First-principles data

Compound  Case  Functional  Remark  Mean ICOHP of the intact back bonds to Ge, Si before the modification (surface Ge bonded to 1 F of the added atoms) [eV]  Mean ICOHP of the intact back bonds to Ge, Si after the modification (surface Ge bonded to 1 F of the added atoms) [eV]
initially bare Si0.5Ge0.5(100), with buckled dimers (p(2×2)), after adsorbing 16.3 F per nm²  1.23 nm² cell  r2SCAN+rVV10  a rebuilt layer, which a real surface needn't reach; from a provisional projection; one random arrangement of the alloy  -4.75  -5.53